compound	system	theory	remark	core-level Ru 3d5/2 binding-energy shift (relative to the substrate's own line) [eV]
bare RuAl(110)	surface Ru atom (bonded to 6 Al and 4 Ru, and to 2 C and Ru of the adsorbate; 0.2 Å above the adsorbate-free surface's top heavy atom) beside reacted Ru(EtCp)2 (split into C14H17Ru (on Al and Ru) and H (on Ru)), coverage 1.00 per nm²	PBEsol ΔSCF on r2SCAN+rVV10 geometries	its lab check passed, but had no case like this; other products may be lower	0.46